DFT results

Sr3Ga2P4 [C2/c, no. 15] by r2SCAN -> hole effective mass m_h* harmonically averaged over directions 0.358 mₑ
SmTlTe2 [R-3m, no. 166] by PBEsol -> near-Fermi-level density of states (DOS, window half-width ≈ 0.2 eV) 2.614 states/eV per atom, average Fermi velocity 0.751 10⁵ m/s, spin polarization near E_F 90.69 %, maximum local spin moment 5.315 μ_B
Ni2GeO4 [Fd-3m], Au substituting for Ge, 1 in 4 by r2SCAN (remark: doubtful) -> lattice constant a 8.289 angstrom, ⟨d_NN⟩ (dopant site, 4-fold coordination) 2.092 angstrom, relative variation of the volume per atom 2.441 %
TeSe2 [R-3m], sheet, 2 layers by HSE06+D3 (remark: doubtful: the reference from which the result counts may be unsound) -> VBM depth below vacuum 5.79 eV